{"formula": "C15H11ClN4", "sg": "P-1", "xc": "r2SCAN+rVV10", "per-atom electron population of the occupied Cl(3p) states": 5.0, "DOS-weighted average of E − E_VBM over occupied Cl 3p states [eV]": -3.86}
{"formula": "LaSc2P3", "sg": "P-3m1", "xc": "r2SCAN", "minimum scandium–phosphorus bond distance d_min [angstrom]": 2.71, "minimum lanthanum–phosphorus bond distance d_min [angstrom]": 2.94}
{"formula": "Sc2MgZnGa2", "sg": "P-6m2, #187", "xc": "r2SCAN", "unscreened Drude plasma energy [eV]": 3.59, "minimum unscreened plasma energy over polarizations [eV]": 2.95, "ħω of the lowest plasmon [eV]": 13.76, "−ε1/ε2 at 633 nm": 0.00, "solar absorptance αs (opaque) [%]": 46, "luminous transmittance T_lum for a 10 nm thin film [%]": 32}
{"formula": "Ti2NbIr", "sg": "Fm-3m, #225", "xc": "r2SCAN", "volume per atom [Å3/atom]": 15.6}
{"formula": "KAlAs2O7", "sg": "P-1, #2", "xc": "r2SCAN", "ΔE(VB1–VB2) [eV]": 0.12}
{"formula": "TaNb2Te4Se2", "sg": "P3m1", "xc": "r2SCAN+rVV10", "largest on-site spin moment (sphere-integrated) [Bohr magnetons]": 0.57}
{"formula": "Cs2K3TlBr6", "sg": "C2/m, #12", "xc": "r2SCAN+rVV10", "hole effective mass at 18° from [10−1] [m_0]": 2.5, "hole effective mass at 23° from [101] [m_0]": 4.4, "m*h,b [m_0]": 6.7}
{"formula": "BaCuSi", "sg": "P213, #198", "xc": "r2SCAN", "Vzz at the Ba nucleus [×10²¹ V/m²]": -5.72, "EFG asymmetry (Ba)": 0.00, "magnitude of CQ(Ba) [MHz]": 32.7, "frequency of the uppermost Ba NQR line [MHz]": 16.3, "Vzz at the Cu nucleus [×10²¹ V/m²]": 6.17, "EFG asymmetry (Cu)": 0.00}
{"formula": "VRuBi", "sg": "P4/nmm", "xc": "r2SCAN+rVV10", "interband ε2 averaged over 800–2500 nm": 44}
{"formula": "Sr2(OH)2ICl", "sg": "P3m1, #156", "xc": "r2SCAN shifted to the HSE06 gap", "ordinary refractive index at 589 nm": 1.77, "real part of the refractive index for E ∥ c at 589 nm": 1.79}
{"formula": "CsSr2PaS5", "sg": "Immm", "xc": "r2SCAN+rVV10", "volume per atom [Å3/atom]": 30.5}
{"formula": "Ca4MgAl2Si3O14", "sg": "P1, #1", "xc": "r2SCAN", "CBM effective mass [m_0]": 0.49}